* BiCoO3 (Pnma), (011) surface plane: r²SCAN+U (remark: with the H2O split) E_ads(H2O) on a metal or metalloid ion -1.22 eV, relative energy of adsorption ΔE_ad(H2O) − ΔE_ad(NH3) at a surface metal or metalloid ion -0.31 eV
* KSnTe2 (I4/mcm): r2SCAN elastic shear modulus 10 GPa, elastic modulus 25 GPa
* As2S3 (P2_1/c): HSE06+D3 computed direct band gap 2.75 eV, computed fundamental gap including spin–orbit effects 2.51 eV, mass density 3.75 g/cm³, energy relative to competing phases -30 meV atom⁻¹; vs measured: band gap 2.5 eV (monoclinic), density 3.5 g/cm³ (orpiment, specific gravity); As2S3 (phase not stated): smallest direct gap 2.8 eV (single crystal, absorption)
* CuHg2InSe4 (I-42m): HSE06 computed direct band gap 0.25 eV, computed fundamental gap including spin–orbit effects 0.15 eV
* Mg3InV16O36 (P1): HSE06 (remark: the magnetic order is undecided) net spin moment 0.05 μB/atom
* La3ZnO6 (Cmc21): HSE06 computed band gap 0.72 eV
* Ti3Bi2 (R-3m): r2SCAN computed band gap 0.00 eV
* Ti3AlC2 (P63/mmc), neutral Al vacancy, Al-rich: r2SCAN formation enthalpy 2.89 eV
* CsNaSn (P-3m1): r²SCAN+rVV10 formation energy from the elements -0.24 eV atom⁻¹
* SrInAlTe4 (P4/nbm): r2SCAN bulk modulus K 24 GPa
* U2Pt2Sn (P4_2/mnm): r2SCAN formation energy from the elements -0.83 eV atom⁻¹
* ScTiN2 (R-3m): PBEsol Wulff-shape surface energy Σγ_hkl A_hkl/ΣA_hkl 1.411 J m⁻², fraction of the Wulff shape covered by the predominant {hkl} family 100 %, ECS flatness 1, elongation of the Wulff shape 1.01, sphericity of the Wulff shape 0.81, formation energy of a 5 nm nanoparticle -1.879 eV atom⁻¹
* La3Mg2 (I4/mmm): optB86b-vdW net spin moment 0.00 μB/atom
* LuBi2O4Cl (P4/mmm): HSE06 computed direct band gap 2.77 eV, computed fundamental gap including spin–orbit effects 2.28 eV
* BaPtBi (P-6m2): r²SCAN+rVV10 net spin moment 0.00 μB/atom
* K3V5O14 (P31m), (10-10) surface plane: r2SCAN γ_surf 0.55 J m⁻²
* Y3HfN4 (Cmmm): r2SCAN elastic shear modulus 147 GPa, elastic modulus 353 GPa
* Mg2Ni4C (I4/mmm), (001) surface plane, nonmagnetic calculation: r2SCAN electron work function 4.19 eV
* Ge2Te3 (P-3): r²SCANh formation energy from the elements -0.08 eV atom⁻¹
* Ga12Al4P15N (R3m): r²SCANh computed band gap 2.00 eV
* CuMgInTe3 (I-42d): r2SCAN mass density 5.15 g/cm³, energy relative to competing phases 15 meV atom⁻¹, cohesive energy 3.05 eV atom⁻¹
* In31RhTe16S32 (P1): r²SCAN+rVV10 (remark: the magnetic order is undecided) net spin moment 0.03 μB/atom
* TlCu2Te3 (Cc), (11-1) surface plane: r²SCAN+rVV10 γ_surf 0.48 J m⁻²
* GaGeSe (R-3m): r²SCAN+rVV10, harmonic minimum optical phonon frequency at q = 0 (r2SCAN, imaginary given as negative) 49 1/cm, highest optical phonon frequency at the Gamma point calculated with r2SCAN without LO/TO splitting 308 1/cm, lowest cell-doubling phonon frequency (r2SCAN, negative if imaginary) 16 1/cm, max. imag. phonon freq. (r2SCAN, listed as negative, 0 if none) 0 1/cm, maximum phonon frequency (r2SCAN) 308 1/cm, average phonon frequency ⟨ω⟩ calculated with r2SCAN 172 1/cm